[HISS] zinc-blende ZnSe (space group F-43m), Ag atom occupying a Zn lattice site (Ag_Zn), N↑ − N↓ equivalent to 1 μB at q = 0 and 0 μB at q = -1 (remark: such values missed their lab check): E_em for electron capture at q = 0 (vertical, if radiative) = 2.20 eV, vertical absorption energy for exciting an electron from the defect at charge -1 to the conduction band = 2.60 eV, E_em for hole capture at q = -1 (vertical, if radiative) = 0.27 eV, vertical optical ionization energy, hole to the valence band, initial charge state 0 = 0.66 eV
[HSE06 on r2SCAN+rVV10 geometries] SnS-type SiGeTe2 monolayer, SiTe side up and GeTe side down, relaxed from a polar initial structure (remark: not checked against measurements; another form is lower than the polar one): theoretical E_gap = 0.90 eV
[HSE06 hybrid DFT] hafnium zirconate (space group Pc), defect pair of a Mg atom occupying a Hf lattice site and an O-site vacancy (Mg_Hf–V_O), polar orthorhombic phase, Hf and Zr in alternate (001) planes, charge -1, spin 1/2, on the O site with 2 Hf and 1 Zr at a mean 2.11 Å, about C1 symmetry, nucleus: Zr with 7 O at 2.04 to 2.28 Å, 3.54 Å from the atom with the most spin (remark: the isotropic part is numerically unsure by about 3 MHz; the isotropic part lacks core polarization): a_iso(⁹¹Zr) = -13.4 MHz
[r2SCAN meta-GGA] Pt on Ni's site in amorphous Ni50Zr50, mean over sites (remark: not checked against measurements; a learned potential made the glass; only 2 sites gave a value; sites were chosen for an easy hop of the host's atom): dopant–vacancy pair binding energy, adjacent Ni vacancy, positive if attractive = 0.11 eV, migration energy for exchange with a neighbouring Ni vacancy = 0.32 eV
[PBE0-D3(BJ)/SMD//B3LYP-D4] Si–O scission in SiO2 by F⁻(aq) with NH4⁺(aq) (cluster model: Si(OSiH3)2(OH)-OH), 3 extra explicit H2O, [preassociated etchant] = 1 M, associative mechanism (remark: this method missed its lab check): complexation free energy at 25 °C (reactant complex minus separated reactants) = 2.9 kJ mol⁻¹, relative Gibbs energy of TS1 (Si-F formation, 25 °C, separated reactants taken as zero) = 44.8 kJ mol⁻¹, G(first intermediate, adduct) − G(separated reactants) at 25 °C = 26.4 kJ mol⁻¹, TS2 free energy vs. free reactants (2 H transfers, 25 °C) = 57.7 kJ mol⁻¹, Gibbs free energy of the second intermediate (adduct) relative to the separated reactants at 25 °C = 55.6 kJ mol⁻¹, Int3 adduct free energy vs. free reactants (25 °C) = 60.2 kJ mol⁻¹
[r2SCAN meta-GGA] amorphous In-Ga-Zn oxide (In:Ga:Zn = 1:3:6), O atom (neighbours Ga at 1.83 Å (which has 4 O), Zn at 2.03 Å (4 O), In at 2.10 Å (6 O)), defect-free, quenched sample 7 (remark: not checked against measurements; a learned potential made the glass): initial-state contribution to the O 1s binding energy shift from the average over O atoms in the defect-free film = -0.32 eV
[HSE06 hybrid DFT] V_O with added H near the a-ZrO2/a-Al2O3 interface, 0.1 Å from interface 1 on the amorphous Al2O3 side (remark: one site in one model): M_tot (spin) for charge state 0 = 1 μ_B, shortest bond length of the H atom, to Al, charge state 0 = 1.751 Å, IAO atomic charge of H for the defect in charge state 0 = -0.27 e, largest atomic Hirshfeld spin population, on Zr, charge state 0 = 0.43 μ_B
[r2SCAN on r2SCAN+rVV10 geometries] bare Ag(111), surface Ag atom (bonded to 9 Ag, and to Mo of the adsorbate; 0.1 Å below the adsorbate-free surface's top heavy atom) beside the adsorbed product of the step MoO2Cl2 → MoO2Cl* + Cl*, coverage 0.87 per nm² (remark: the product may have lower forms): Ag Bader charge (ground state) = -0.15 e, QTAIM charge of Ag in the presence of the core hole, including the hole's charge = 0.25 e
[LAK on r2SCAN geometries] amorphous indium-zinc oxide (1:2 In:Zn), Zn atom (bonded to 4 O at 1.87 to 2.09 Å), melt-quench model no. 5, without defects (remark: such values missed their lab check; a learned potential made the glass): ⁶⁷Zn quadrupole coupling C_Q (eQV_zz/h) = -23.4 MHz
[PBE0-D3(BJ)/SMD//B3LYP-D4 with no outer waters and a literature proton hydration energy] aqueous [Co(C3H4N2)(H2O)5]³⁺/²⁺ couple, ligand, in any protonation state: imidazole (remark: the same calculation in ωB97M-V/SMD missed its lab check; the method's mean absolute error on like measurements is 0.38 V; a species may have a lower form): standard reduction potential vs. SHE = 2.52 V
[DFT-LDA] polar orthorhombic (Pca21) Hf0.5Zr0.5O2 with Ba on 3.12% of the cation sites and compensating vacancies on 1.56% of the O sites, Zr16Hf15BaO63 SQS (one configuration), (001) film strained biaxially by +1%, collective polarization reversal, o-t-o path (remark: the same calculation in r2SCAN+rVV10 missed its lab check; the tetragonal structure is distorted; real films switch at far lower fields): theoretical intrinsic coercivity from the steepest slope of the polarization-reversal path, forward = 12.9 MV/cm, E_c,int from the path's maximum slope, backward direction = 6.6 MV/cm
[rev-vdW-DF2] Al(iPr-amd)(C2H5) adsorbed on Al/Cu-terminated θ-CuAl2(101), iPr-amd: N,N'-diisopropylacetamidinate: minimum adsorbate–surface Al–Cu distance = 2.38 Å, shortest Al(adsorbate)–Al(surface) bond length = 2.94 Å, minimum adsorbate–surface N–Al distance = 2.09 Å, largest Al-C bond length inside the adsorbate = 2.46 Å, longest C-C bond length in the adsorbate = 1.54 Å, largest Al-N bond length inside the adsorbate = 2.08 Å
[HISS] N replacing O, plus added H, near the interface of an amorphous Al2O3 layer on amorphous InGaZnO4, 2.7 Å from interface 2 on the amorphous InGaZnO4 side (remark: one site in one model; a metastable level in HSE06; the passivant doesn't stay bonded at the defect; includes a wider rearrangement of the stack; an unsure charge correction; its depth differs with its charge; the same calculation in HSE06 missed its lab check): E(+4/+3) − E_V, with E_V of amorphous InGaZnO4 = 2.09 eV
[PBEsol on r2SCAN+rVV10 geometries] a free-standing (-101) film of 8 cation layers cut from monoclinic (P21/c) HfO2, with 3 NH3 taken up on each face per 35 Å² cell (remark: not checked against measurements; some molecules are loosely bound and turn easily; sensitive to the arrangement of H): absolute vacuum-level difference between the two surfaces = 0.01 eV
[HSE06 hybrid DFT] zinc-blende GaSb (space group F-43m), Sr on Ga's site (remark: a charge may not be stable; not checked against measurements): q_max (stable charge states) = 1 e
[G0W0@ωB97X-D3(BJ)//ωB97X-D3(BJ)] gaseous PHF2, name: difluorophosphine (remark: not checked against measurements): binding energy of occupied level 8, counted from the highest, with levels of like energy grouped = 22.1 eV, binding energy of occupied level 9, counted from the highest, with levels of like energy grouped = 37.9 eV, binding energy of occupied level 10, counted from the highest, with levels of like energy grouped = 38.7 eV